Calculated properties

ZrHfPb2O6 in R3
functional: optB88-vdW
electron band mass: 0.94 mₑ

RhAuMnHf in F-43m, at the lattice parameters of HfMnRuRh
functional: PET-OMat-S (machine-learned potential)
lowest ω_opt(Γ) (< 0 if imaginary): 94.07 cm-1

Y2In2GaN5 in R-3m, -2.25% biaxial strain in the (10-10) plane, other dimensions held
functional: DFT-PBEsol
lowest ω_opt(Γ) (< 0 if imaginary): 71.94 cm-1

GaAl4N5 in I4/m, at 4 GPa
functional: DFT-r2SCAN
remark: without LO-TO splitting
maximum zone-center phonon frequency (no LO-TO splitting): 732 cm-1

MgCdSi2P4 in I-4
functional: DFT-r2SCAN
static dielectric constant ε0: 11.0

InRbS2 in I4/mcm
functional: DFT-r2SCAN
electron band mass: 0.31 mₑ

Ir2Ta2La in Fmmm
functional: optB88-vdW
mean density of states in a window of roughly ±0.4 eV centred on EF: 0.625 states/eV per atom

SrHg2Sn2 in I4/mmm
functional: DFT-r2SCAN
E_form: -0.33 eV atom⁻¹